First-principles data

## AuO2 [Cmcm], +1.6% uniaxial strain along [100], other dimensions held
PBE+D4 results
DOS within ~0.2 eV of EF: 0.778 states/eV per atom

## HfV4C2N3 [R3m, rhombohedral], at 8 GPa
BLYP results
DOS within ~0.2 eV of EF: 0.605 states/eV per atom